DFT results

formula & space group & theory & volume [Å³ per atom] \\
\hline
Ti2TaCo3 & Imma & PBEsol & 12.9 \\